According to r²SCAN, Ga₂AlBN₂P₂ (Pm) has a volume of 13.5 Å³/atom.
According to GGA-PBEsol, the InGa₂Sb₂As(11-20) surface (P3m1) (6.5-Å-thick slab) has a surface energy of 0.49 J/m2.